First-principles data

Calculations on the Mg₅Pb₅Ag₈Li₂S₂₀(101) surface (#82) with r²SCAN (remark: may be polar) yield a surface energy of 0.4 J m⁻². Calculations on the AlFe₃Te₂(0001) surface (#194) with r²SCAN yield a surface energy of 0.1 J m⁻². With r²SCAN+rVV10, we obtain for the Al₂₀Pt₆RhLi₉(103̄) surface (#12) a surface energy of 1.3 J m⁻². Calculations on the SrLiAs(101̄2) surface (#194) with r²SCAN+rVV10 yield a surface energy of 0.9 J m⁻². Calculations on the (11-22) surface of MoAlSi (P3212) with r²SCAN yield a surface energy of 2.3 J m⁻². With r²SCAN, we obtain for the AlCo₃Nb₂(112̄0) surface (#194) a surface energy of 2.5 J m⁻². Calculations on the IrS₂(001) surface (#2) with r²SCAN yield a surface energy of 0.0 J m⁻². Calculations on the Hf₁₂O₂₃(201̄) surface (#1) with r²SCAN yield a surface energy of 1.2 J m⁻². With DFT-LDA, we obtain for the Zn₂CuSr₃Si₃(011) surface (#63) a surface energy of 1.0 J m⁻². Calculations on the HfRu₂Si(210) surface (#225) with r²SCAN yield a surface energy of 2.7 J m⁻². With r²SCAN, we obtain for the (10-10) surface of LuMo(PO4)3 (R3c) a surface energy of 0.9 J m⁻². Calculations on the Al₂In₄MgSiP₈(120) surface (#3) with r²SCAN+rVV10 yield a surface energy of 1.0 J m⁻². Calculations on the Zn₃Ta₂Zr₃C(112̄0) surface (#193) with GGA-PBEsol yield a surface energy of 2.0 J m⁻². With r²SCAN, we obtain for the (10-4) surface of Pd7Se2 (P21/c) a surface energy of 0.9 J m⁻². With r²SCAN, we obtain for the Al₂Cu₂SeS₃(110) surface (#5) a surface energy of 0.6 J m⁻². Calculations on the HfInCuS₄(011) surface (#74) with r²SCAN+rVV10 yield a surface energy of 0.7 J m⁻². With r²SCAN, we obtain for the Al₃Ni₄Si₅(112̄0) surface (#160) (NSP calculation) a surface energy of 1.7 J m⁻². With r²SCAN+rVV10, we obtain for the WBa₆O₆F₆(31̄2̄1) surface (#148) a surface energy of 0.5 J m⁻². Calculations on the Zr₃YN₅(201) surface (#8) with r²SCAN yield a surface energy of 1.2 J m⁻². Calculations on the (110) surface of SrNi2Al3 (Cmcm) (no spin) with r²SCAN yield a surface energy of 1.2 J m⁻². Calculations on the Cs₂C₂O₄(100) surface (#14) with r²SCAN+rVV10 yield a surface energy of 0.3 J m⁻². Calculations on the ordered Ta₁.₅Nb₀.₅Ni(131) surface (#65) (NSP calculation) with r²SCAN yield a surface energy of 2.7 J m⁻². Calculations on the Be₃Zn₂CdHg₂Te₈(001) surface (#81) with r²SCAN+rVV10 yield a surface energy of 0.6 J m⁻². With r²SCAN, we obtain for the (0001) surface of LaMgCu (P-62m) a surface energy of 1.0 J m⁻². With r²SCAN, we obtain for the Al₂Mn₂Si(001) surface (#129) a surface energy of 1.5 J m⁻². With r²SCAN, we obtain for the NbGe(201) surface (#198) a surface energy of 1.8 J m⁻². Calculations on the CaSe(011̄8) surface (#166) with r²SCAN yield a surface energy of 0.6 J m⁻². Calculations on the (001) surface of Y2Sc4WN8 (C2/m) with r²SCAN yield a surface energy of 1.1 J m⁻². With GGA-PBEsol, we obtain for the ThGaY₄S₄(110) surface (#87) a surface energy of 1.0 J m⁻². Calculations on the Sn₂HfMg₂Se₈(010) surface (#19) with r²SCAN+rVV10 yield a surface energy of 0.3 J m⁻². Calculations on the anti-Ruddlesden-Popper Sr₄P₂O(110) surface with r²SCAN (remark: may be polar) yield a surface energy of 1.2 J m⁻². Calculations on the IrRhSb(210) surface (#62) with r²SCAN yield a surface energy of 1.2 J m⁻².